DFT results

formula  space group  case  functional  remark  result
orthorhombic Ta$_{2}$NbTiSi$_{8}$  C222, No. 21  -3.6% biaxial strain parallel to (010), zero out-of-plane strain  PBE  -  density of states within about 0.4 eV of the Fermi level 0.288 states/eV per atom; energy relative to the unstrained cell 65.16 meV/atom; mean in-plane stress, positive in tension -21.80 GPa
trigonal Co$_{9}$PtFeMn  P3m1, No. 156  biaxial ε$_{∥}$ = -1%, (0001) plane  PBE  -  density of states within about 0.4 eV of the Fermi level 1.276 states/eV per atom; spin polarisation near the Fermi level -44.16 %; largest spin moment on one atom 2.950 μB; energy relative to the unstrained cell 3.154 meV/atom; mean in-plane stress, positive in tension -4.265 GPa
monoclinic ordered Zr$_{0.125}$Ti$_{0.875}$N  C2/m, No. 12  biaxial ε$_{∥}$ = -1%, (001) plane  AM05  -  density of states within about 0.4 eV of the Fermi level 0.396 states/eV per atom
trigonal InTaScC  P$\bar{3}$m1, No. 164  P3m1 ordered phase, 0% dissimilar pairs  PBEsol  -  density of states within about 0.4 eV of the Fermi level 0.409 states/eV per atom; energy relative to the P-6m2 order 85.89 meV/atom
orthorhombic NbZrTi$_{2}$Ge$_{2}$Si$_{6}$  C222, No. 21  biaxial ε$_{∥}$ = -0.8%, (010) plane  PBEsol  -  density of states within about 0.4 eV of the Fermi level 0.295 states/eV per atom; energy relative to the unstrained cell 1.867 meV/atom; mean in-plane stress, positive in tension -2.545 GPa
rhombohedral AgCo  R$\bar{3}$m, No. 166  FM ordering  r2SCAN  -  density of states within about 0.4 eV of the Fermi level 0.602 states/eV per atom; spin polarisation near the Fermi level -58.80 %; largest spin moment on one atom 1.982 μB
hexagonal Nb$_{5}$Si$_{3}$  P6$_{3}$/mcm, No. 193  -  optB86b-vdW  doubtful: the average over energy may be far from the value at the Fermi level itself, and can even change the other way  density of states within about 0.4 eV of the Fermi level 0.690 states/eV per atom
monoclinic AlAgTe$_{2}$  Pm, No. 6  uniaxially strained by -1.5% along [100]  LDA  doubtful: the average over energy may be far from the value at the Fermi level itself, and can even change the other way  density of states within about 0.4 eV of the Fermi level 0.455 states/eV per atom